Calculated properties

Q: What does r2SCAN+rVV10 with HSE06 band edges give for R-3c Ba3W2O9(11-20) on P42/mnm SnO2(101)?
A: The valence band step from the substrate to the film is 0.437 eV and the conduction band step from the substrate to the film is 2.51 eV.